MgCdSc3Ag in I4/mmm, #139
functional: MACE-MPA-0 (machine-learned potential)
V/N: 21.8 Å³/atom

Gd2Si2O7 in P21/c, (010) surface, 16.5 Å film
functional: HSE
computed bandgap energy: 5.50 eV

beta-Al2TiO5, tin incorporated on the titanium sublattice (Sn(Ti)), site fraction 1/6
functional: PBE0-1/3
computed widest band gap in the vicinity of the Fermi level: 6.630 eV
computed occupied-unoccupied gap: 6.630 eV

ZrW2O8, nitrogen incorporated on the oxygen sublattice (N(O)) (1-fold site) in a sheet, site fraction 1/24
functional: HSE12s
remark: doubtful: the cell isn't fully relaxed
electron affinity: 6.53 eV

CaMgRh2Ge2 in C2/m, #12, neutral magnesium vacancy (V(Mg)), 24-atom simulation cell
functional: LDA
electronic density of states near the Fermi level (within about 0.4 eV): 0.476 states/eV per atom

PtPd12Bi3 in P4/mmm, #123, neutral platinum-on-bismuth antisite defect (Pt(Bi)) (site 2 of 2), 32-atom simulation cell, with respect to the elemental phases
functional: r²SCAN+SOC
remark: doubtful: it includes the strain energy of another functional's geometry
formation energy E_f: 0.73 eV

V2WMoTe8 in P3m1, #156, neutral vanadium vacancy (Vac(V)) (site 1 of 2), 48-atom simulation cell
functional: r²SCAN+rVV10
mean outward NN displacement Δr around the defect: 0.023 Å
max. displacement of host atoms: 0.067 Å

Cu2Al3 in P-3m1, #164, hafnium incorporated on the copper sublattice (Hf(Cu)), site fraction 1/12
functional: r²SCAN
a-axis lattice constant: 4.181 Å
c: 5.052 Å
⟨d⟩ from the doped site to its 11 NNs: 2.707 Å
relative change in volume per atom: 5.160 %